At the LDA level, Na2O4Te (I4/mmm) (remark: doubtful: it includes the strain energy of another functional's geometry) shows an energy of formation of -1.6 eV per atom. In experiments on Na2O4Te (phase not stated), the formation enthalpy is -1270.7 kJ/mol (298 K). According to r2SCAN, Sr4Se2BrCl3 (Cm) (remark: without LO-TO splitting) has a top optical phonon of 196 cm⁻¹.